Computed values

Within LDA, Cr2Y2C3 (C2/m, No. 12) is found to have a density of states within about 0.2 eV of the Fermi level of 0.674 states/eV per atom.

Within r2SCAN, Zr5S4 (I4/m, No. 87) (ε_biax = +0.75% in the (001) plane) is found to have a density of states within about 0.2 eV of the Fermi level of 0.712 states/eV per atom, an energy relative to the unstrained cell of 1.038 meV/atom and a mean in-plane stress, positive in tension of 1.102 GPa.

Cd2Mg2S3Se (R3m, No. 160) was studied in PBEsol, where its volume equals 24.5 Å³/atom.

Within LMBJ, monoclinic benzene (C6H6) (P21/c) is found to have a calculated smallest direct gap of 4.896 eV.

Ag6Ge2O7 (P2_1, No. 4) (ε_[001] = -1%, uniaxial) was studied in HSE06, where its calculated smallest direct gap equals 1.414 eV, its energy relative to the unstrained cell equals 0.120 meV/atom and its uniaxial stress, positive in tension equals -0.300 GPa.

CoPt4Fe5 (P4/mmm, No. 123) was studied in LDA, where its density of states within about 0.2 eV of the Fermi level equals 0.877 states/eV per atom, its spin polarisation near the Fermi level equals -47.65 % and its largest spin moment on one atom equals 2.836 μB.

NiHf2Si2 (C2/m, No. 12) was studied in HSE06, where its volume equals 15.5 Å³/atom.

Pb2Sn2SSe3 (P3m1, No. 156) (at 4.5 gigapascals) was studied in r2SCAN (remark: doubtful), where its electron effective mass equals 0.19 m_e.

Pt3SSe5 (P31m) (+0.5% uniaxial strain along [11-20]) was studied in r²SCAN+D3(BJ), where its mean transverse strain equals -0.274 %.

Within rev-vdW-DF2, Cu3Pd5 (C2/m, No. 12) (remark: doubtful: it includes the strain energy of another functional's geometry) is found to have an energy relative to the P4/mmm structure of 83.00 meV/atom.

Within PBEsol, Pt6CrSb (P4/mmm, No. 123) is found to have a density of states within about 0.2 eV of the Fermi level of 1.042 states/eV per atom, a spin polarisation near the Fermi level of 55.76 % and a largest spin moment on one atom of 2.748 μB.

CsSbH (C2/m) was studied in r²SCAN50, where its calculated band gap equals 2.95 eV.

Within PBEsol+SOC, SmCoSi (P4/nmm) is found to have a magnetic moment of 1.99 μB/atom.

CdPb3Se4 (P4/mmm, No. 123) (+2% biaxial (100) strain at constant perpendicular cell length) was studied in r²SCAN-L, where its calculated smallest direct gap equals 0.741 eV.

Within PBEsol, Au2Ge (Fm-3m, No. 225) (keeping the Au2Si lattice) is found to have a bulk modulus of 169 GPa.

Within WC, Al2Ga2P3Sb (Cm, No. 8) (remark: doubtful: it includes the strain energy of another functional's geometry) is found to have a formation energy of -0.37 eV/atom.